{"formula": "4H-SiC", "sg": "P63mc", "case": "Al on Si's site next to a vacancy of C, 4H polytype, charge 0, spin 1/2, on the hexagonal site of C and the quasi-cubic site of Si, about Cs symmetry, nucleus: C with 4 Si at 1.87 to 1.89 Å, 1.87 Å from the atom with the most spin", "xc": "r2SCAN on HSE06 geometries", "remark": "in a test radical the isotropic part was over 25% off the all-electron value", "A_iso(¹³C) [MHz]": 24.3, "¹³C anisotropic hyperfine parameter b (A∥ = a + 2b) [MHz]": 4.99}
{"formula": "C", "sg": "Fd-3m, #227", "case": "Al(C) defect, charge +1, spin 1, about C3v symmetry, nucleus: C with 4 C at 1.53 to 1.54 Å, 3.73 Å from the atom with the most spin, mean of 6 alike", "xc": "DFT-HSE06", "remark": "probably depends on the cell's size", "A_iso(¹³C) [MHz]": 1.11, "¹³C anisotropic hyperfine parameter b (A∥ = a + 2b) [MHz]": 0.94, "atomic spin population (Voronoi partitioning) [electrons]": 0.011, "site-projected net spin of s character (PAW sphere) [electrons]": 0.001, "l = 1 component of the spin population in the atom's PAW sphere [electrons]": 0.008}
{"formula": "β-Ga2O3", "sg": "C2/m", "case": "C on O's site next to N on O's site, charge 0, spin 1/2, on the O site with 3 Ga at a mean 1.87 Å and the O site with 3 Ga at a mean 1.87 Å, about Cs symmetry, nucleus: C with 1 N at 1.43 Å and 3 Ga at 2.01 to 2.06 Å, part of the defect and with the most spin", "xc": "PBEsol on HSE06 geometries", "remark": "this charge is never the stable one", "A_iso(¹³C) [MHz]": 34.5, "¹³C anisotropic hyperfine parameter b (A∥ = a + 2b) [MHz]": 42.6, "atomic spin population (Voronoi partitioning) [electrons]": 0.443}
{"formula": "sapphire (Al2O3)", "case": "C(i) defect, charge +1, spin 1/2, about C1 symmetry, nucleus: C with 2 O at 1.37 to 1.45 Å and 1 Al at 1.86 Å, part of the defect and with the most spin", "xc": "PBEsol on HSE06 geometries", "remark": "this charge is never the stable one", "A_iso(¹³C) [MHz]": 111, "¹³C anisotropic hyperfine parameter b (A∥ = a + 2b) [MHz]": 81.2, "atomic spin population (Voronoi partitioning) [electrons]": 0.681}
{"formula": "beta-Si3N4", "sg": "P63/m, #176", "case": "(C(N)–Ge(Si)) defect complex, charge 0, spin 1/2, on the N site with 3 Si at a mean 1.73 Å, about Cs symmetry, nucleus: C with 2 Si at 1.80 Å and 1 Ge at 1.86 Å, part of the defect and with the most spin", "xc": "PBEsol on HSE06 geometries", "A_iso(¹³C) [MHz]": 49.4, "¹³C anisotropic hyperfine parameter b (A∥ = a + 2b) [MHz]": 60.5, "atomic spin population (Voronoi partitioning) [electrons]": 0.667}
{"formula": "quartz (SiO2)", "sg": "P3221, #154", "case": "(C(O)–Cu(i)) defect complex, charge +1, spin 1, about C1 symmetry, nucleus: C with 2 Si at 1.79 Å and 1 Cu at 1.90 Å, part of the defect and with the most spin", "xc": "DD-PBE0 on HSE06 geometries", "remark": "the ground state is unsure", "A_iso(¹³C) [MHz]": 71.4, "¹³C anisotropic hyperfine parameter b (A∥ = a + 2b) [MHz]": -24.7, "atomic spin population (Voronoi partitioning) [electrons]": 1.111}
{"formula": "Si-I", "case": "(C(i)–C(i)) defect complex, charge -1, spin 1/2, about Cs symmetry, nucleus: C with 3 Si at 1.79 to 1.86 Å, part of the defect and with the most spin", "xc": "DD-PBE0 on HSE06 geometries", "A_iso(¹³C) [MHz]": 39.7, "¹³C anisotropic hyperfine parameter b (A∥ = a + 2b) [MHz]": 44.1, "atomic spin population (Voronoi partitioning) [electrons]": 0.506}
{"formula": "wurtzite AlN", "case": "(C(N)–Va(N)) defect complex, charge -1, spin 1/2, about Cs symmetry, nucleus: C with 4 Al at 1.90 to 1.92 Å, part of the defect, 3.54 Å from the atom with the most spin", "xc": "DD-PBE0 on HSE06 geometries", "A_iso(¹³C) [MHz]": -3.79, "¹³C anisotropic hyperfine parameter b (A∥ = a + 2b) [MHz]": 0.10, "atomic spin population (Voronoi partitioning) [electrons]": -0.004}